crystal, space group, case, functional, remark, E_f [eV]
PtPd₂Ni₅, Pmm2, "neutral platinum vacancy (V(Pt)), 32-atom cell, from the pure elements", SevenNet-0 (machine-learned potential), -, 1.7
BaPtBi, P6̄m2, "neutral hydrogen interstitial (Hᵢ), 24-atom cell, from the pure elements", r2SCAN, -, 0.0
CaAl2Se4, Cccm, "neutral Al interstitial, 28-atom cell, from the pure elements", r2SCAN+D3(BJ), doubtful: it includes the strain energy of another functional's geometry, 2.8
CsZnAs, P6̄m2, "neutral cesium vacancy (V(Cs)), 36-atom cell, from the pure elements", r2SCAN+rVV10, doubtful, 2.0
Sr₃Ti₂SnO₉, P3̄m1, "neutral oxygen vacancy (V(O)) (next to 2 Ti), 30-atom cell, from the pure elements", MACE-MPA-0+D3(BJ) (machine-learned potential), -, 5.2
Ca₂MgZn₄Al₃, P4̄m2, "neutral calcium-on-aluminum antisite (Ca(Al)) (5-fold site), 30-atom cell, from the pure elements", PET-OMAD-S (machine-learned potential), -, 1.1
C₃Se₂Cl₄, P2₁/m, "neutral selenium vacancy (V(Se)), 36-atom cell, from the pure elements", r2SCAN+D3(BJ)-ATM, -, 1.9
ordered Hf₀.₇₅Zr₀.₂₅O₂, I4̄2m, "neutral hafnium vacancy (V(Hf)) (site 1 of 2), 24-atom cell, from the pure elements", r2SCAN, -, 17.0
InGa₅AlSb₇, Cm, "neutral antimony vacancy (V(Sb)) (site 7 of 7), 42-atom cell, from the pure elements", PBEsol, doubtful, 2.7
Ge₈SSe₃Te₄, Pm, "neutral tellurium vacancy (V(Te)) (site 1 of 4), 32-atom cell, from the pure elements", SevenNet-l3i5 (machine-learned potential), doubtful: it includes the strain energy of another functional's geometry, 1.6
SiGe, Pmm2, "neutral Si vacancy (site 1 of 5), 64-atom cell, Ge-rich", TM, doubtful: it includes the strain energy of another functional's geometry, 3.1
LiPd2, Fd-3m, "neutral Pd-on-Li antisite, 24-atom cell, Li-rich", WC, doubtful: it includes the strain energy of another functional's geometry, 1.8
Y₄RuIr₂, R3̄m, "neutral yttrium-on-ruthenium antisite (Y(Ru)), 28-atom cell, from the pure elements", r2SCAN+SOC, doubtful: it includes the strain energy of another functional's geometry, 1.8
Zr₂VAl₃, R3̄m, "neutral vanadium vacancy (Vac(V)), 24-atom cell, from the pure elements", PET-MAD-S 1.6 (machine-learned potential), -, 1.6
HfSe₃, -, "neutral selenium vacancy (V(Se)) (4-fold site) in a sheet, 32-atom cell, Hf-rich", TM, doubtful: it includes the strain energy of another functional's geometry, 1.8
Mg₂TiRh₄In, P4/mmm, "neutral titanium vacancy (V(Ti)), 32-atom cell, from the pure elements", HSE06, doubtful: it includes the strain energy of another functional's geometry, 5.1
ordered PtS₀.₅Se₁.₅, -, "neutral sulfur vacancy (V(S)) (site 1 of 2) in a sheet, 36-atom cell, from the pure elements", HSE06, -, 2.1
PtNi₂Ga, I4̄m2, "neutral nickel vacancy (V(Ni)) (site 1 of 2), 32-atom cell, from the pure elements", PET-OMat-S (machine-learned potential), -, 0.9
Cs₂TeCl₄I₂, I4/mmm, "neutral chlorine vacancy (V(Cl)), 36-atom cell, from the pure elements", r2SCAN+rVV10, doubtful: it includes the strain energy of another functional's geometry, 2.1
MgLaScIn, F4̄3m, "neutral oxygen interstitial (Oᵢ), 32-atom cell, from the pure elements", PBEsol, -, -4.6
ordered PtS₀.₇₅Te₁.₂₅, P3m1, "neutral sulfur vacancy (V(S)) (site 2 of 3), 36-atom cell, from the pure elements", PET-OMat-S (machine-learned potential), doubtful: it includes the strain energy of another functional's geometry, 1.1
KCdBiCl6, P312, "neutral Cl interstitial, 27-atom cell, from the pure elements", HSE06, -, 1.1
Sr₂ScTiO₆, C2/m, "neutral scandium-on-strontium antisite (Sc(Sr)), 30-atom cell, from the pure elements", PBEsol, -, -2.3
ZnCrAlS₄, Imma, "neutral aluminum-on-zinc antisite (Al(Zn)), 28-atom cell, from the pure elements", r2SCAN, -, 0.0